compound & space group & theory & result \\
\hline
RhB & F-43m, cubic & r2SCAN+rVV10 & mass density 7.63 g/cm³; cohesive energy (E_coh) 6.07 eV atom⁻¹ \\
calcite-type GaBO3 & - & DFT-r2SCAN & mass density 4.98 g/cm³; formation energy with respect to competing phases -28 meV/atom; cohesive energy (E_coh) 5.85 eV atom⁻¹ \\